First-principles data

1. Si3Ge:Sb (P-4m2, [Sb] = 2.5×10²⁰ cm⁻³, 0.694% of Si sites), ordered alloy, periodic array of neutral dopants, site beside 2 Si and 2 Ge, at the undoped r2SCAN lattice, site symmetry mm2, no spin-orbit coupling: r²SCAN (remark: not checked against measurements; another form is close in energy, and other methods may prefer it; the sampled k-points may miss some valleys) ε_F − ε_c 0.254 eV
2. Au4 cluster on freestanding monolayer MoS2 with one in 16 top S atoms missing, lowest total energy among the structures sampled, no cluster-surface reaction: rev-vdW-DF2 (remark: the same calculation in r2SCAN+rVV10 missed its lab check; each separated part has a vacancy of its own) E_b/n relative to isolated adatoms (positive = attractive) -0.43 eV, reaction energy for cluster(N) → cluster(N−1) + isolated adatom, all adsorbed -0.57 eV, E_frag (2 + 2 atoms, fragments adsorbed) -0.71 eV
3. hexagonal BN, Mo interstitial (Mo_{i}): G0W0 from r²SCAN + r²SCAN+rVV10 relaxation energies (remark: a lower state may be missing; less sure for a partly filled d or f shell; a charge may not be stable; the host's gap may be too narrow; not converged with the cell's size; not checked against measurements) E(0/2-) - E_VBM 5.87 eV
4. monoclinic HfO2, B substitutional on Hf (B_{Hf}), orientationally averaged, -1 charge state, B displaced on relaxation into an interstitial–vacancy-like pair, without phonon–carrier scattering: PBEsol (partly with r²SCAN force constants) + T-matrix and Boltzmann transport (remark: the same calculation in r2SCAN missed its lab check on dopants that give free carriers; the defect's scattering is probably a little low; the host's anharmonic force constants fit less well than usual) defect density required to reduce the lattice thermal conductivity by 10% at 300 K 2.9e+19 cm^-3, defect density required to reduce the lattice thermal conductivity by 50% at 300 K 4e+20 cm^-3
5. gas-phase dissociative ionization e⁻ + Hf(NMe2)(OH)2 → Hf(OH)2⁺ + NMe2 + 2 e⁻: PBE0-D3(BJ)//ωB97X-D3(BJ) (remark: not checked against measurements) thermodynamic threshold (T = 0 K) 10.21 eV
6. gas-phase abstraction Ru(C2H5)Cp(CO)2 + CH3 → Ru(CH3CH)Cp(CO)2 + CH4: ωB97X-D3(BJ) q_Ru (Hirshfeld, product 1) 0.33 e, length of the newly formed C–H bond in the second product 1.10 Å, Mayer bond index for the C-H bond formed in the second product 1.00, C Hirshfeld charge (product 2) -0.17 e
7. Si(111), Cl-capped at every top Si atom, with F in place of 2.6 Cl per nm², reaction Cl(surface) + HF(g) → F(surface) + HCl(g), cell area 1.15 nm²: RPBE//r²SCAN+rVV10 (remark: r2SCAN+rVV10 missed its lab check on metals) mean reaction energy between zero coverage and this coverage -0.33 eV, avg. reaction energy, initial coverage 0.9 nm⁻², final coverage as stated -0.33 eV
8. MgO in Fm-3m, B on Mg's site, charge +1, atom: O with 1 B at 1.41 Å and 4 Mg at 2.17 to 2.25 Å, 1.4 Å from the defect: HSE06 ΔSCF on r²SCAN geometries (remark: such values missed their lab check) O 1s binding energy shift with respect to the pristine bulk 2.37 eV
9. α-quartz SiO2(0001) with 9.7 geminal silanols per nm², etch step (*O)2SiF2 + CF2(g) → (*O)SiF2-CF2-*O (CF2 inserting into the Si-O back bond), 1.44 nm² cell: rev-vdW-DF2//r²SCAN+rVV10 (remark: r2SCAN+rVV10 missed its lab check on barriers; a higher saddle may lie on the way) intrinsic activation barrier (referenced to the adsorbed reactants) 1.11 eV, transition-state energy relative to the separated reactants 0.66 eV, reverse barrier height 0.95 eV
10. polar o-phase (Pca21) Hf0.5Zr0.5O2 (111) film with 5 layers of metal ions and vacuum on both sides, polarization along the c axis, alternating Hf/Zr layers, coverage of 6 H2O per 45 Å² on each surface: one-shot HSE06 on r²SCAN+rVV10 orbitals and geometries (remark: not checked against measurements) E(parent bulk) − E(monoclinic P21/c bulk) 66.1 meV per cation
11. 180° DW on (010) in o-Zr0.911Si0.089O2 (Pca21), tetragonal distortion pattern reversed across the wall, polar layers aligned, Pbca-like at the wall, single random configuration of 168 sites: LDA on r²SCAN+rVV10 geometries (remark: not checked against measurements; a lower form on the path isn't counted) wall energy 11 mJ/m²
12. orthorhombic TiSi2 in No. 70, C54-type structure, setting with b < a < c, [010] tensile loading, remaining stresses relaxed to zero: r²SCAN separation of the titanium–silicon neighbours most extended by the load at 12.5% applied tensile strain 3.017 Å, separation of the titanium–silicon neighbours most extended by the load at 15% applied tensile strain 3.075 Å, separation of the titanium–silicon neighbours most extended by the load at 17.5% applied tensile strain 3.134 Å, separation of the titanium–silicon neighbours most extended by the load at 20% applied tensile strain 3.194 Å, separation of the titanium–silicon neighbours most extended by the load at 22.5% applied tensile strain 3.254 Å
13. Al(Me-amd)(C2H5) adsorbed on Al/Sc-terminated Al3Sc(111), Me-amd: N,N'-dimethylacetamidinate: rev-vdW-DF2 (remark: this method missed its lab check) formation energy relative to Al(s), CH4(g), NH3(g) and H2(g) 3.48 eV
14. elementary step CH3NC(CH3)NC* → CH2NC(CH3)NC* + H* at the Co/Si-terminated (100) surface of CoSi: optB88-vdW//rev-vdW-DF2 (remark: not checked against measurements) reaction energy relative to isolated adsorbed species, without coadsorbate interactions 0.33 eV
15. H interstitial near the amorphous HfO2/amorphous In3GaZn2O8 interface, 3.6 Å from interface 2 in a-In3GaZn2O8, bonded to 1 O for q = +1 and to 1 Ga + 1 In for q = -1: r²SCAN (remark: one site in one model; shallow levels aren't counted) stable charge q between the valence and conduction band edges of a-In3GaZn2O8 1 e
16. amorphous In-Ga-Zn-O (In:Ga:Zn = 5:1:3), O atom (bonded to 1 In, 1 Ga and 1 Zn; 2.99 Å from the defect) at interstitial H (charge -1; as a hydroxyl; nearest metals Zn at 2.5 Å, Zn at 2.6 Å, Zn at 2.6 Å, In at 2.9 Å and In at 2.9 Å): HSE06 on r²SCAN geometries (remark: such values missed their lab check; a learned potential made the glass; metals trap two of the electrons, and in HSE06 such forms are almost never as stable as charge +1; includes a lasting rearrangement of the glass) ¹⁷O quadrupole coupling constant (C_Q) 4.86 MHz